DFT results

low-density amorphous structure of InGaZnO4 at 4.75 grams per cubic centimetre, In atom (neighbours O at 2.11, 2.14, 2.32, 2.43 and 2.56 Å; H at 1.79 Å; nearest metal Ga at 3.01 Å; 1.79 Å from the defect) at interstitial H (charge -1; as H on metal; nearest metals In at 1.8 Å, Ga at 2.8 Å, In at 3.1 Å, In at 3.1 Å and Zn at 3.2 Å) / HSE06 ΔSCF on r2SCAN geometries (remark: not checked against measurements; a learned potential made the glass; usually not the lowest form at this charge; without the cell's charged background, about 0.2 eV higher per unit of positive charge) / core-level In 3d binding-energy shift (relative to its element's mean in the defect-free film) -0.13 eV